DFT results

ordered BaAg<sub>2</sub>Sn<sub>0.5</sub>Ge<sub>1.5</sub> in Amm2, no. 38
functional: optB88-vdW
remark: doubtful: it includes the strain energy of another functional's geometry
formation energy referenced to the I4/mmm phases of BaAg<sub>2</sub>Sn<sub>2</sub> and BaAg<sub>2</sub>Ge<sub>2</sub>: -0.135 meV/atom